First-principles data

Calculations on Gd3VO7 (space group C2221) with r²SCAN yield a volume per atom of 13.2 Å3/atom.

With r2SCAN+rVV10, we obtain for KYS2 (space group R-3m) a second-order elastic constant C11 of 102 GPa, a second-order elastic constant C12 of 27.0 GPa, a second-order elastic constant C13 of 27.3 GPa, a second-order elastic constant C33 of 79.8 GPa, a second-order elastic constant C44 of 31.7 GPa and a second-order elastic constant C14 of 10.9 GPa.

With r2SCAN+U, we obtain for KMnHP3O10 (space group P-1) a convex hull distance ΔE_hull of 0.0 meV atom⁻¹ and a ρ of 2.73 g/cm³.

Calculations on Sr3Si2B6O16 (space group P-1) with r²SCAN yield a second-order elastic constant C11 of 214 GPa, a second-order elastic constant C12 of 50.5 GPa, a second-order elastic constant C13 of 56.5 GPa, a second-order elastic constant C22 of 138 GPa, a second-order elastic constant C23 of 51.4 GPa and a second-order elastic constant C33 of 207 GPa.